| Compound | Space group | System | Method | Remark | Result |
|---|---|---|---|---|---|
| cubic GaCuAuSc | F-43m, cubic | Ag-for-Cu substitution (Ag_Cu), 1-in-8 replacement | hybrid DFT (HSE06) | - | density of states within about 0.4 eV of the Fermi energy 0.265 states/eV per atom |
| Heusler AlCu2Ti | - | Zn-for-Ti substitution (Zn_Ti), 1-in-8 replacement | r²SCAN+SOC | - | substitution energy E_sub 1.1 eV |
| hexagonal Ni3GeSi | P-6m2, hexagonal | (11-20)-oriented surface, thickness t = 5.7 Å | mBEEF | - | density of states within about 0.2 eV of the Fermi energy 0.527 states/eV per atom |
| orthorhombic AlGa7As8 | Cmm2, orthorhombic | Ge-for-As substitution (Ge_As) (site 1 of 4), 1-in-16 replacement | DFT (PBEsol) | doubtful | substitution energy E_sub 1.0 eV |
| ZnTiN2 | I-42d | neutral Zn vacancy, 40-atom cell | r²SCAN+D3(BJ)-ATM | - | computed largest spacing between adjacent energy levels near the Fermi level 1.770 eV; computed energy separation between the highest filled and lowest empty states 0.000 eV |
| tetragonal NbHf2C3 | I4/mmm, tetragonal | - | hybrid DFT (HSE06) | - | density of states within about 0.2 eV of the Fermi energy 0.174 states/eV per atom |
| hexagonal GaAuZr | P-6m2, hexagonal | - | DFT-LDA | - | density of states within about 0.2 eV of the Fermi energy 0.332 states/eV per atom |
| rhombohedral ZnNiPd2Sc4 | R-3m, rhombohedral | - | DFT (r2SCAN) | - | atomic volume 17 Å³/atom |
| orthorhombic Cu2GeS2Se | Imm2, orthorhombic | Mg-for-Cu substitution (Mg_Cu), 1-in-10 replacement | vdW-DF2 | doubtful: it includes the strain energy of another functional's geometry | substitution energy E_sub -2.1 eV |
| Sr6S5Se | C2/m | - | DFT (PBEsol) | - | atomic volume 27 Å³/atom |
| MoCuAl2 | P4/mmm | In substituting for Al, 25% In | DFT (PBEsol) | - | density of states within about 0.4 eV of the Fermi energy 0.554 states/eV per atom; total spin moment ms of the cell 0.000 μB; largest single-site spin moment (m_max) 0.000 μB |
| monoclinic Al2GaSb3 | Cc, monoclinic | (010)-oriented surface, thickness t = 19.5 Å | DFT (PBEsol) | - | surface energy per unit area 0.6 J/m^2 |
| hexagonal InCaGe | P63/mmc, hexagonal | - | r²SCAN+SOC | - | density of states within about 0.4 eV of the Fermi energy 0.191 states/eV per atom |
| triclinic Sn5Ge11 | P1, triclinic | neutral Sn vacancy (V_Sn) (site 1 of 5), Ge-rich limit, 48-atom supercell | hybrid DFT (HSE06) | doubtful: it includes the strain energy of another functional's geometry | E_form 0.8 eV |
| orthorhombic InAu4Sb3 | Cmmm, orthorhombic | - | DFT (PBEsol) | - | density of states within about 0.4 eV of the Fermi energy 0.417 states/eV per atom |
| purple plague (AuAl2) | Fm-3m | Sn substituting for Al, 1 in 16 | DFT (r2SCAN) | - | substitution energy E_sub 0.9 eV |